DFT results

- tetragonal ArCuF in P4/nmm: r2SCAN+D4 magnetic moment 0.0 μB/atom
- Bi2O2S in P4/nmm: optB86b-vdW magnetic moment 0.0 μB/atom
- BaSrTaMoO6 in P63/mmc: r²SCAN magnetic moment 0.0 μB/atom
- tetragonal Li7Sc2Zn3 in P4/mmm: GGA-PBE magnetic moment 0.0 μB/atom